First-principles data

When Hf₂NbSe₆ (C2/m) is calculated with DFT (LDA), the electronic density of states near the Fermi level (within about 0.2 eV) is 0.378 states/eV per atom.

We ran GW (G₀W₀@r2SCAN) on C₃₀H₁₈ (P2₁/c) and found that its calculated E_gap is 4.1 eV.